Relaxed structures from a DFT study of atomic H adsorbed on Al-terminated RuAl(100) precovered with 5.6 Cl per nm²

They can include metastable forms and reference structures, such as a clean host or a free molecule. Learned potentials proposed many of the starting structures, and made any amorphous part.

A slab (Al48Cl6HRu36), relaxed in rev-vdW-DF2 with the first 48 atoms held:
91
Lattice="10.7907 0 0 -4.1503 9.9606 0 0 0 25" pbc="T T F"
Al 0 0 6
Al 4.15 0.83 6
Al 8.3 1.66 6
Al 1.66 2.49 6
Al 5.81 3.32 6
Al -0.83 4.15 6
Al 3.32 4.98 6
Al 7.471 5.81 6
Al 0.83 6.64 6
Al 4.98 7.471 6
Al -1.66 8.3 6
Al 2.49 9.131 6
Ru 2.075 0.415 7.496
Ru 6.225 1.245 7.496
Ru -0.415 2.075 7.496
Ru 3.735 2.905 7.496
Ru 7.886 3.735 7.496
Ru 1.245 4.565 7.496
Ru 5.395 5.395 7.496
Ru -1.245 6.225 7.496
Ru 2.905 7.056 7.496
Ru 7.055 7.886 7.496
Ru 0.415 8.716 7.496
Ru 4.565 9.546 7.496
Al 0 0 8.993
Al 4.15 0.83 8.993
Al 8.3 1.66 8.993
Al 1.66 2.49 8.993
Al 5.81 3.32 8.993
Al -0.83 4.15 8.993
Al 3.32 4.98 8.993
Al 7.471 5.81 8.993
Al 0.83 6.64 8.993
Al 4.98 7.471 8.993
Al -1.66 8.3 8.993
Al 2.49 9.131 8.993
Ru 2.075 0.415 10.489
Ru 6.225 1.245 10.489
Ru -0.415 2.075 10.489
Ru 3.735 2.905 10.489
Ru 7.886 3.735 10.489
Ru 1.245 4.565 10.489
Ru 5.395 5.395 10.489
Ru -1.245 6.225 10.489
Ru 2.905 7.056 10.489
Ru 7.055 7.886 10.489
Ru 0.415 8.716 10.489
Ru 4.565 9.546 10.489
Al 10.775 0.012 11.973
Al 4.131 0.854 11.971
Al 8.307 1.666 11.972
Al 1.645 2.51 12.015
Al 5.819 3.328 11.964
Al -0.779 4.116 12.011
Al 3.277 5.015 12.023
Al 7.451 5.799 11.951
Al 0.862 6.618 12.019
Al 4.969 7.463 11.986
Al -1.636 8.286 11.959
Al 2.493 9.119 11.974
Ru 2.051 0.351 13.494
Ru 6.191 1.231 13.521
Ru 3.736 2.943 13.479
Ru 7.904 3.731 13.491
Ru 5.374 5.421 13.531
Ru -1.244 6.187 13.459
Ru 7.096 7.89 13.467
Ru 0.433 8.771 13.475
Ru 4.541 9.54 13.468
Ru -0.39 2.04 13.592
Ru 2.907 7.099 13.612
Ru 1.248 4.563 13.775
Al 7.469 5.808 14.746
Al 8.286 1.64 14.781
Al 5.82 3.328 14.76
Al 4.083 0.877 14.884
Al 1.733 2.37 14.92
Al 0.764 6.76 14.904
Al 5.032 7.535 14.908
Al -1.588 8.24 14.865
Al 6.587 9.896 14.908
Al -0.903 4.096 15.01
Al 3.389 5.046 15.035
Al 2.491 9.163 15.001
H 1.244 4.558 15.425
Cl -0.487 7.502 16.839
Cl 2.869 1.583 16.862
Cl 5.961 8.7 16.858
Cl 2.47 9.605 17.134
Cl -1.088 3.905 17.168
Cl 3.553 5.179 17.194

A slab (Al48Cl6HRu36), relaxed in rev-vdW-DF2 with the first 48 atoms held:
91
Lattice="10.7907 0 0 -4.1503 9.9606 0 0 0 25" pbc="T T F"
Al 0 0 6
Al 4.15 0.83 6
Al 8.3 1.66 6
Al 1.66 2.49 6
Al 5.81 3.32 6
Al -0.83 4.15 6
Al 3.32 4.98 6
Al 7.471 5.81 6
Al 0.83 6.64 6
Al 4.98 7.471 6
Al -1.66 8.3 6
Al 2.49 9.131 6
Ru 2.075 0.415 7.496
Ru 6.225 1.245 7.496
Ru -0.415 2.075 7.496
Ru 3.735 2.905 7.496
Ru 7.886 3.735 7.496
Ru 1.245 4.565 7.496
Ru 5.395 5.395 7.496
Ru -1.245 6.225 7.496
Ru 2.905 7.056 7.496
Ru 7.055 7.886 7.496
Ru 0.415 8.716 7.496
Ru 4.565 9.546 7.496
Al 0 0 8.993
Al 4.15 0.83 8.993
Al 8.3 1.66 8.993
Al 1.66 2.49 8.993
Al 5.81 3.32 8.993
Al -0.83 4.15 8.993
Al 3.32 4.98 8.993
Al 7.471 5.81 8.993
Al 0.83 6.64 8.993
Al 4.98 7.471 8.993
Al -1.66 8.3 8.993
Al 2.49 9.131 8.993
Ru 2.075 0.415 10.489
Ru 6.225 1.245 10.489
Ru -0.415 2.075 10.489
Ru 3.735 2.905 10.489
Ru 7.886 3.735 10.489
Ru 1.245 4.565 10.489
Ru 5.395 5.395 10.489
Ru -1.245 6.225 10.489
Ru 2.905 7.056 10.489
Ru 7.055 7.886 10.489
Ru 0.415 8.716 10.489
Ru 4.565 9.546 10.489
Al 10.774 0 11.983
Al 4.138 0.852 11.97
Al 8.304 1.658 11.979
Al 1.647 2.513 12.01
Al 5.827 3.313 11.957
Al -0.781 4.121 12.008
Al 3.271 5.01 12.008
Al 7.454 5.818 11.957
Al 0.843 6.618 12.009
Al 4.977 7.473 11.979
Al -1.648 8.279 11.97
Al 2.506 9.13 11.983
Ru 2.058 0.358 13.483
Ru 6.194 1.225 13.536
Ru 3.74 2.946 13.467
Ru 7.905 3.738 13.491
Ru 5.375 5.393 13.491
Ru -1.249 6.185 13.467
Ru 7.087 7.905 13.536
Ru 0.432 8.772 13.482
Ru 4.565 9.546 13.507
Ru -0.386 2.044 13.568
Ru 2.876 7.087 13.568
Ru 1.245 4.566 13.771
Al 8.295 1.65 14.79
Al 5.824 3.319 14.76
Al 7.457 5.811 14.76
Al 4.985 7.481 14.79
Al 4.086 0.884 14.888
Al 1.738 2.374 14.908
Al 0.753 6.757 14.908
Al -1.595 8.246 14.889
Al -0.899 4.087 15.01
Al 3.389 5.044 15.01
Al 2.517 9.155 15.007
Al 6.614 9.937 15.007
H 1.247 4.563 15.422
Cl 2.957 1.633 16.841
Cl -0.466 7.499 16.841
Cl -1.091 3.889 17.163
Cl 3.585 5.243 17.163
Cl 2.58 9.474 17.15
Cl 6.552 9.62 17.15

A slab (Al48Cl6HRu36), relaxed in rev-vdW-DF2 with the first 48 atoms held:
91
Lattice="10.7907 0 0 -4.1503 9.9606 0 0 0 25" pbc="T T F"
Al 0 0 6
Al 4.15 0.83 6
Al 8.3 1.66 6
Al 1.66 2.49 6
Al 5.81 3.32 6
Al -0.83 4.15 6
Al 3.32 4.98 6
Al 7.471 5.81 6
Al 0.83 6.64 6
Al 4.98 7.471 6
Al -1.66 8.3 6
Al 2.49 9.131 6
Ru 2.075 0.415 7.496
Ru 6.225 1.245 7.496
Ru -0.415 2.075 7.496
Ru 3.735 2.905 7.496
Ru 7.886 3.735 7.496
Ru 1.245 4.565 7.496
Ru 5.395 5.395 7.496
Ru -1.245 6.225 7.496
Ru 2.905 7.056 7.496
Ru 7.055 7.886 7.496
Ru 0.415 8.716 7.496
Ru 4.565 9.546 7.496
Al 0 0 8.993
Al 4.15 0.83 8.993
Al 8.3 1.66 8.993
Al 1.66 2.49 8.993
Al 5.81 3.32 8.993
Al -0.83 4.15 8.993
Al 3.32 4.98 8.993
Al 7.471 5.81 8.993
Al 0.83 6.64 8.993
Al 4.98 7.471 8.993
Al -1.66 8.3 8.993
Al 2.49 9.131 8.993
Ru 2.075 0.415 10.489
Ru 6.225 1.245 10.489
Ru -0.415 2.075 10.489
Ru 3.735 2.905 10.489
Ru 7.886 3.735 10.489
Ru 1.245 4.565 10.489
Ru 5.395 5.395 10.489
Ru -1.245 6.225 10.489
Ru 2.905 7.056 10.489
Ru 7.055 7.886 10.489
Ru 0.415 8.716 10.489
Ru 4.565 9.546 10.489
Al 10.771 0.018 11.978
Al 4.112 0.858 11.962
Al 8.316 1.666 11.979
Al 1.644 2.509 12.033
Al 5.818 3.342 11.974
Al -0.763 4.115 12.012
Al 3.292 4.999 12.015
Al 7.442 5.815 11.955
Al 0.859 6.615 12.008
Al 4.973 7.464 12.003
Al -1.652 8.284 11.954
Al 2.506 9.104 11.955
Ru 0.408 8.764 13.448
Ru 2.041 0.354 13.496
Ru 6.183 1.238 13.455
Ru 3.767 2.944 13.505
Ru 7.916 3.741 13.454
Ru -1.242 6.188 13.46
Ru 7.085 7.897 13.486
Ru 4.55 9.576 13.493
Ru -0.421 2.044 13.637
Ru 5.385 5.395 13.575
Ru 2.914 7.055 13.591
Ru 1.262 4.565 13.748
Al 7.481 5.807 14.75
Al 2.481 9.141 14.76
Al 4.075 0.875 14.859
Al 8.212 1.7 14.891
Al 1.734 2.376 14.918
Al 5.88 3.294 14.888
Al 0.764 6.757 14.895
Al 5.022 7.532 14.907
Al -1.599 8.238 14.866
Al 6.588 9.903 14.933
Al -0.883 4.117 15.017
Al 3.396 5.014 15.052
H 1.27 4.575 15.395
Cl 6.873 2.414 16.846
Cl -0.393 7.593 16.846
Cl 2.887 1.572 16.863
Cl 5.838 8.715 16.886
Cl -0.839 4.077 17.186
Cl 3.501 5.181 17.213

A slab (Al48Cl6HRu36), relaxed in rev-vdW-DF2 with the first 48 atoms held:
91
Lattice="10.7907 0 0 -4.1503 9.9606 0 0 0 25" pbc="T T F"
Al 0 0 6
Al 4.15 0.83 6
Al 8.3 1.66 6
Al 1.66 2.49 6
Al 5.81 3.32 6
Al -0.83 4.15 6
Al 3.32 4.98 6
Al 7.471 5.81 6
Al 0.83 6.64 6
Al 4.98 7.471 6
Al -1.66 8.3 6
Al 2.49 9.131 6
Ru 2.075 0.415 7.496
Ru 6.225 1.245 7.496
Ru -0.415 2.075 7.496
Ru 3.735 2.905 7.496
Ru 7.886 3.735 7.496
Ru 1.245 4.565 7.496
Ru 5.395 5.395 7.496
Ru -1.245 6.225 7.496
Ru 2.905 7.056 7.496
Ru 7.055 7.886 7.496
Ru 0.415 8.716 7.496
Ru 4.565 9.546 7.496
Al 0 0 8.993
Al 4.15 0.83 8.993
Al 8.3 1.66 8.993
Al 1.66 2.49 8.993
Al 5.81 3.32 8.993
Al -0.83 4.15 8.993
Al 3.32 4.98 8.993
Al 7.471 5.81 8.993
Al 0.83 6.64 8.993
Al 4.98 7.471 8.993
Al -1.66 8.3 8.993
Al 2.49 9.131 8.993
Ru 2.075 0.415 10.489
Ru 6.225 1.245 10.489
Ru -0.415 2.075 10.489
Ru 3.735 2.905 10.489
Ru 7.886 3.735 10.489
Ru 1.245 4.565 10.489
Ru 5.395 5.395 10.489
Ru -1.245 6.225 10.489
Ru 2.905 7.056 10.489
Ru 7.055 7.886 10.489
Ru 0.415 8.716 10.489
Ru 4.565 9.546 10.489
Al -0.004 0.009 11.952
Al 4.136 0.81 11.967
Al 8.287 1.688 11.981
Al 1.627 2.525 12.001
Al 5.805 3.336 11.981
Al -0.823 4.152 12.01
Al 3.3 4.984 12.009
Al 7.507 5.782 11.97
Al 0.857 6.601 12.015
Al 4.965 7.471 11.969
Al -1.628 8.297 11.972
Al 2.496 9.122 11.973
Ru 4.566 9.558 13.43
Ru 2.03 0.421 13.471
Ru 6.166 1.265 13.499
Ru 3.713 2.852 13.504
Ru 5.411 5.439 13.469
Ru 7.098 7.888 13.451
Ru 0.471 8.697 13.487
Ru -0.448 2.031 13.566
Ru 7.84 3.696 13.592
Ru -1.211 6.261 13.58
Ru 2.938 7.075 13.623
Ru 1.278 4.562 13.665
Al -0.878 4.127 14.797
Al 7.482 5.822 14.766
Al 4.085 0.752 14.875
Al 8.238 1.589 14.913
Al 5.721 3.373 14.898
Al 3.442 4.958 14.907
Al 5.041 7.543 14.88
Al -1.599 8.38 14.881
Al 2.541 9.201 14.888
Al 6.602 9.892 14.883
Al 1.628 2.416 14.984
Al 0.864 6.69 15.031
H 1.332 4.552 15.312
Cl 5.99 8.582 16.841
Cl -0.826 9.551 16.832
Cl 7.318 0.546 16.863
Cl 4.587 4.18 16.878
Cl 1.267 2.453 17.135
Cl 1 6.547 17.196

A slab (Al48Cl6HRu36), relaxed in rev-vdW-DF2 with the first 48 atoms held:
91
Lattice="10.7907 0 0 -4.1503 9.9606 0 0 0 25" pbc="T T F"
Al 0 0 6
Al 4.15 0.83 6
Al 8.3 1.66 6
Al 1.66 2.49 6
Al 5.81 3.32 6
Al -0.83 4.15 6
Al 3.32 4.98 6
Al 7.471 5.81 6
Al 0.83 6.64 6
Al 4.98 7.471 6
Al -1.66 8.3 6
Al 2.49 9.131 6
Ru 2.075 0.415 7.496
Ru 6.225 1.245 7.496
Ru -0.415 2.075 7.496
Ru 3.735 2.905 7.496
Ru 7.886 3.735 7.496
Ru 1.245 4.565 7.496
Ru 5.395 5.395 7.496
Ru -1.245 6.225 7.496
Ru 2.905 7.056 7.496
Ru 7.055 7.886 7.496
Ru 0.415 8.716 7.496
Ru 4.565 9.546 7.496
Al 0 0 8.993
Al 4.15 0.83 8.993
Al 8.3 1.66 8.993
Al 1.66 2.49 8.993
Al 5.81 3.32 8.993
Al -0.83 4.15 8.993
Al 3.32 4.98 8.993
Al 7.471 5.81 8.993
Al 0.83 6.64 8.993
Al 4.98 7.471 8.993
Al -1.66 8.3 8.993
Al 2.49 9.131 8.993
Ru 2.075 0.415 10.489
Ru 6.225 1.245 10.489
Ru -0.415 2.075 10.489
Ru 3.735 2.905 10.489
Ru 7.886 3.735 10.489
Ru 1.245 4.565 10.489
Ru 5.395 5.395 10.489
Ru -1.245 6.225 10.489
Ru 2.905 7.056 10.489
Ru 7.055 7.886 10.489
Ru 0.415 8.716 10.489
Ru 4.565 9.546 10.489
Al 10.774 0.019 11.989
Al 4.17 0.807 11.98
Al 8.321 1.664 12.002
Al 1.646 2.468 11.977
Al 5.817 3.335 11.984
Al -0.832 4.149 11.993
Al 3.323 4.997 11.988
Al 7.482 5.792 11.955
Al 0.868 6.619 11.987
Al 4.933 7.507 12.003
Al -1.679 8.315 11.966
Al 2.491 9.115 12.017
Ru 5.398 5.441 13.446
Ru 2.111 0.41 13.517
Ru 6.248 1.288 13.501
Ru -0.411 2.114 13.549
Ru 3.721 2.863 13.487
Ru 1.292 4.518 13.5
Ru -1.236 6.256 13.458
Ru 7.026 7.883 13.468
Ru 0.381 8.654 13.497
Ru 7.888 3.723 13.585
Ru 2.897 7.045 13.645
Ru 4.53 9.561 13.58
Al 0.011 0.008 14.781
Al 7.476 5.833 14.758
Al 4.211 0.772 14.89
Al 5.756 3.384 14.889
Al -0.79 4.222 14.912
Al 3.408 4.929 14.897
Al 0.806 6.549 14.917
Al 2.409 9.17 14.922
Al 8.336 1.671 15.028
Al 1.663 2.434 14.988
Al -1.726 8.302 14.953
Al 4.977 7.508 15.079
H 5.069 7.464 16.68
Cl 4.706 4.135 16.837
Cl 0.028 5.397 16.845
Cl 1.192 9.954 16.842
Cl 1.7 2.172 17.131
Cl -2.137 8.251 17.083
Cl 8.431 1.87 17.18

A slab (Al48Cl6Ru36), relaxed in rev-vdW-DF2 with the first 48 atoms held:
90
Lattice="10.7907 0 0 -4.1503 9.9606 0 0 0 25" pbc="T T F"
Al 0 0 6
Al 4.15 0.83 6
Al 8.3 1.66 6
Al 1.66 2.49 6
Al 5.81 3.32 6
Al -0.83 4.15 6
Al 3.32 4.98 6
Al 7.471 5.81 6
Al 0.83 6.64 6
Al 4.98 7.471 6
Al -1.66 8.3 6
Al 2.49 9.131 6
Ru 2.075 0.415 7.496
Ru 6.225 1.245 7.496
Ru -0.415 2.075 7.496
Ru 3.735 2.905 7.496
Ru 7.886 3.735 7.496
Ru 1.245 4.565 7.496
Ru 5.395 5.395 7.496
Ru -1.245 6.225 7.496
Ru 2.905 7.056 7.496
Ru 7.055 7.886 7.496
Ru 0.415 8.716 7.496
Ru 4.565 9.546 7.496
Al 0 0 8.993
Al 4.15 0.83 8.993
Al 8.3 1.66 8.993
Al 1.66 2.49 8.993
Al 5.81 3.32 8.993
Al -0.83 4.15 8.993
Al 3.32 4.98 8.993
Al 7.471 5.81 8.993
Al 0.83 6.64 8.993
Al 4.98 7.471 8.993
Al -1.66 8.3 8.993
Al 2.49 9.131 8.993
Ru 2.075 0.415 10.489
Ru 6.225 1.245 10.489
Ru -0.415 2.075 10.489
Ru 3.735 2.905 10.489
Ru 7.886 3.735 10.489
Ru 1.245 4.565 10.489
Ru 5.395 5.395 10.489
Ru -1.245 6.225 10.489
Ru 2.905 7.056 10.489
Ru 7.055 7.886 10.489
Ru 0.415 8.716 10.489
Ru 4.565 9.546 10.489
Al 10.777 0.011 11.976
Al 4.133 0.851 11.979
Al 8.306 1.669 11.977
Al 1.647 2.497 12.007
Al 5.823 3.329 11.972
Al -0.795 4.112 12.002
Al 3.293 5.019 12.013
Al 7.448 5.796 11.958
Al 0.859 6.631 12.011
Al 4.969 7.459 11.991
Al -1.636 8.29 11.967
Al 2.49 9.12 11.978
Ru 2.048 0.363 13.507
Ru 6.193 1.23 13.53
Ru 3.728 2.95 13.479
Ru 7.916 3.733 13.511
Ru -1.238 6.18 13.46
Ru 7.093 7.888 13.472
Ru 0.433 8.76 13.488
Ru 4.54 9.54 13.471
Ru -0.382 2.045 13.595
Ru 1.248 4.565 13.628
Ru 5.362 5.419 13.552
Ru 2.9 7.091 13.614
Al 8.293 1.643 14.786
Al 5.819 3.329 14.766
Al 7.469 5.806 14.753
Al 4.079 0.88 14.892
Al 1.728 2.44 14.929
Al 0.768 6.694 14.911
Al 5.027 7.532 14.915
Al -1.587 8.239 14.871
Al 6.588 9.893 14.911
Al -0.819 4.11 15.017
Al 3.307 5.027 15.04
Al 2.486 9.16 15.005
Cl -0.541 7.525 16.84
Cl 2.908 1.556 16.858
Cl 5.954 8.697 16.86
Cl 2.466 9.567 17.141
Cl -1.004 3.912 17.174
Cl 3.466 5.167 17.199
